graphite (C) [P63/mmc] by optB88-vdW (remark: without LO-TO splitting) => highest phonon wavenumber at q = 0 (without LO–TO splitting) 1584 cm^-1 [measured: highest zone-centre phonon = 1588 cm⁻¹ (graphite, E2u intralayer mode, IR active, infrared reflectance)]
AuK2NbO4 [P-6m2] by GGA-PBE => calculated electronic band gap 0.00 eV
AlAsInSb [Pmm2], +1.5% biaxial strain parallel to (100) by GGA-PBE => longest center-to-vertex distance in the Sb coordination polyhedron 2.831 angstrom, lattice strain Δd/d0 of the (100) planes -0.934 %
NbO4V [Cmmm], -4.5% uniaxial deformation along [100], cell otherwise fixed by GGA-PBE => DOS within ~0.2 eV of EF 0.657 states/eV per atom, spin polarization near the Fermi level 84.79 %, maximum site-projected spin moment 1.180 μ_B
GePbSe3 [P3m1], +1.5% biaxial strain parallel to (0001) by GGA-PBE => DOS within ~0.2 eV of EF 0.460 states/eV per atom
SeZr [P63/mmc] by GGA-PBE => DOS within ~0.2 eV of EF 0.337 states/eV per atom, mean carrier speed at the Fermi energy 4.354 10⁵ m/s
B2 TiZn [Pm-3m], starting model isostructural with CsCl by GGA-PBE => V/N 15.6 Å3/atom
C2SiW [P3m1], at p = 8 GPa by GGA-PBEsol => a 3.058 angstrom, unit-cell edge length c 21.87 angstrom, mass per unit volume 8.848 g/cm^3, mean nearest-neighbour (NN) spacing 1.919 angstrom